Simulation summary

With r2SCAN, we obtain for Pb₄STe₃ [R-3m] (biaxial ε_∥ = -1.5%, (0001) plane) a strain perpendicular to the (0001) plane of 1.597 %.
With LDA, we obtain for Cu₄CoSi₂S₇ [C2] (remark: not the ground state) a net spin moment of 0.21 μ_B/atom.